DFT results

[rMS-RPBEl] PdHCl6 (C2/m) (remark: doubtful: it includes the strain energy of another functional's geometry): formation energy = -0.02 eV per atom
[GGA-PBEsol] Ag2CoAu9 (C2/m): formation energy = 0.04 eV per atom
[HSE] orthorhombic CdZn4Sc6Si (Cmmm, No. 65): formation energy = -0.44 eV per atom
[r²SCAN] orthorhombic Hg4MgS4Se (Imm2, No. 44): formation energy = -0.49 eV per atom
[GGA-PBEsol] Y4LuSb5 (I4/m): formation energy = -1.16 eV per atom
[r²SCAN] monoclinic GaBr2I (C2/m, No. 12) (remark: doubtful: it includes the strain energy of another functional's geometry): formation energy = -0.90 eV per atom
[r²SCAN] orthorhombic InZr2 (Cmcm, No. 63): formation energy = -0.31 eV per atom
[WC] rhombohedral LaYSbBi (R3m, No. 160) (remark: doubtful: it includes the strain energy of another functional's geometry): formation energy = -1.12 eV per atom
[r²SCAN] monoclinic AlGaNSb (P2/m, No. 10) (remark: doubtful: the k-mesh, or the interpolation on it, may be too coarse): formation energy = -0.13 eV per atom
[LDA] hexagonal AlHf4C2Se (P-6m2, No. 187) (remark: doubtful: it includes the strain energy of another functional's geometry): formation energy = -1.00 eV per atom
[r²SCAN] rhombohedral Cr2TaZrC4 (R-3m, No. 166) (remark: doubtful): formation energy = -0.37 eV per atom
[HSE] Cu4InGaAl2S8 (Amm2): formation energy = -0.81 eV per atom